{"formula": "YPd5Ga", "sg": "P4/mmm", "xc": "DFT (r2SCAN)", "electronic density of states near the Fermi level (within about 0.4 eV) [states/eV per atom]": 0.357}
{"formula": "ZnCu2AuY4", "sg": "R-3m", "case": "Cd_Au center, 1-in-4 replacement", "xc": "r2SCAN+SOC", "electronic density of states near the Fermi level (within about 0.4 eV) [states/eV per atom]": 0.652}
{"formula": "HfZrV4", "sg": "F-43m", "case": "neutral Zr-on-V antisite, 24-atom cell", "xc": "DFT (PBEsol)", "electronic density of states near the Fermi level (within about 0.4 eV) [states/eV per atom]": 1.674}
{"formula": "In3Au8La3", "sg": "C2/m", "case": "neutral In_La center (18-fold site), supercell of 28 atoms", "xc": "r2SCAN+SOC", "electronic density of states near the Fermi level (within about 0.4 eV) [states/eV per atom]": 0.457}
{"formula": "BiSc2La2Sb", "sg": "I4mm", "xc": "hybrid DFT (HSE06)", "electronic density of states near the Fermi level (within about 0.4 eV) [states/eV per atom]": 0.954}
{"formula": "CaLa2Zn", "sg": "P4/mmm", "case": "neutral La-on-Ca antisite, 32-atom cell", "xc": "DFT (r2SCAN)", "electronic density of states near the Fermi level (within about 0.4 eV) [states/eV per atom]": 1.150}
{"formula": "Ga3Cu2Sc3", "sg": "Cmcm", "case": "Ge_Ga center (10-fold site), 1-in-18 replacement", "xc": "hybrid DFT (HSE06)", "electronic density of states near the Fermi level (within about 0.4 eV) [states/eV per atom]": 0.403}
{"formula": "AuZrGe2", "sg": "P4/mmm", "case": "Pd_Au center, 1-in-8 replacement", "xc": "hybrid DFT (HSE06)", "electronic density of states near the Fermi level (within about 0.4 eV) [states/eV per atom]": 0.349}
{"formula": "TiTaMo2", "sg": "P4/mmm", "xc": "DFT (PBEsol)", "electronic density of states near the Fermi level (within about 0.4 eV) [states/eV per atom]": 1.165}
{"formula": "Hf5Pt3", "sg": "I4/mcm", "xc": "DFT (PBEsol)", "electronic density of states near the Fermi level (within about 0.4 eV) [states/eV per atom]": 1.056}
{"formula": "Sc5Sb3S", "sg": "P63/mcm", "case": "In substituting for Sc (8-fold site), 5% In", "xc": "hybrid DFT (HSE06)", "electronic density of states near the Fermi level (within about 0.4 eV) [states/eV per atom]": 0.529}
{"formula": "CuAl2-type NiTa2", "xc": "r2SCAN+rVV10", "electronic density of states near the Fermi level (within about 0.4 eV) [states/eV per atom]": 0.835}